Computed values

Calculations on the (11-20) surface plane of CoGaLa₃S₇ [P6₃] (top layer half a layer of S, then half a layer of Co₂Ga₂S₂, half a layer of S, La, 2 S, S, LaS, La, La, LaS, S, 2 S, La and 2 S, from the bulk band edges) with HSE yield an IP of 6.23 eV.
With r²SCAN with HSE06 band edges, we obtain for N on O's site in MgBeO2 [Pna21] (site 4a at 0.11 0.15 0.43) a number of unpaired electrons per defect of charge +3 of 0.00, a number of unpaired electrons per defect of charge +2 of 1, a number of unpaired electrons per defect of charge +1 of 2, a number of unpaired electrons per defect of charge 0 of 1 and a number of unpaired electrons per defect of charge -1 of 0.00.